{"formula": "tetragonal PbCaZrTiO₆", "sg": "I4̄, no. 82", "xc": "SevenNet-l3i5+D3(BJ) (machine-learned potential)", "remark": "doubtful: the cell and its end members may not have kept one structure", "mixing energy relative to PbCaTi₂O₆ and PbCaZr₂O₆ in the I4̄2m structure [meV per atom]": 3.301}